## C2GePb in P3m1
PBEsol results
lowest optical phonon frequency at Γ (imaginary shown as negative): 51.36 1/cm

## MgZn3S4 in P3m1, +1.5% biaxial strain in the (0001) plane, other dimensions held
r2SCAN+D3(BJ) results
lowest optical phonon frequency at Γ (imaginary shown as negative): 54.46 1/cm

## HfSi4Zr3 in Pm
PET-MAD-S 1.6 (machine-learned potential) results
lowest optical phonon frequency at Γ (imaginary shown as negative): 120.6 1/cm

## WHfCAl in R3m
MACE-MPA-0 (machine-learned potential) results
lowest optical phonon frequency at Γ (imaginary shown as negative): 110.6 1/cm

## MgZnO2 in R-3m, -0.5% biaxial strain in the (0001) plane
MACE-MPA-0 (machine-learned potential) results
lowest optical phonon frequency at Γ (imaginary shown as negative): 153.4 1/cm

## Mg3O4Zn in Pm-3m, at a pressure of 10 GPa
r2SCAN results
lowest optical phonon frequency at Γ (imaginary shown as negative): 201.6 1/cm
mean electronic dielectric constant ε∞: 3.371

## BaCo2SbAsO8 in R3
MACE-MPA-0 (machine-learned potential) results
lowest optical phonon frequency at Γ (imaginary shown as negative): 43.83 1/cm

## CrMnO6Y2 in P-6m2
MACE-MPA-0 (machine-learned potential) results
lowest optical phonon frequency at Γ (imaginary shown as negative): 73.01 1/cm

## In4N3P in P-43m
PBE results
lowest optical phonon frequency at Γ (imaginary shown as negative): 93.87 1/cm

## CoV2 in Fm-3m
r2SCAN results
lowest optical phonon frequency at Γ (imaginary shown as negative): 215.9 1/cm

## ClLiNiO6 in P312
SevenNet-l3i5 (machine-learned potential) results
lowest optical phonon frequency at Γ (imaginary shown as negative): -311.2 1/cm

## HfVO4 in Pc
PET-OMat-S (machine-learned potential) results
lowest optical phonon frequency at Γ (imaginary shown as negative): 121.2 1/cm